Calculations on Mn3PtO (space group #115) (+1.6% strain applied along the [110] axis) with r²SCAN yield a total magnetic moment per atom of 0.0 μ_B/atom. Calculations on RuCo2NiSi8 (space group Pmmm) with PBEsol yield a first-shell Ni bond distance (max.) of 2.348 Å. With EAM (force field), we obtain for Co3Pt2Cu3 (space group #99) ((001) plane strained biaxially by -2%) an average volume per atom of 12 Å³ per atom. Calculations on B20 CoSi (space group P213) (+1.5% biaxial strain in the (001) plane) with PET-MAD-S 1.6 (machine-learned potential) yield an average volume per atom of 11 Å³ per atom. Calculations on AgAl3 (space group #221) with PBE yield a lattice constant a of 4.077 Å, a density of 4.625 g/cc and a mean NN distance of 2.883 Å. Calculations on In4GaP3Sb2 (space group #8) with LAK yield a computed direct band gap of 0.237 eV. Calculations on TaNbSb2O10 (space group Pm) (+2.4% biaxial strain in the (001) plane, other dimensions held) with TPSS yield a computed direct band gap of 1.076 eV. Calculations on Sn4S2TeSe (space group #6) ((001) plane strained biaxially by -1.2%) with HSE06@PBE (remark: doubtful: the step to a band edge, which was taken from another method's bands, may not hold here) yield a computed band-gap energy of 0.8 eV.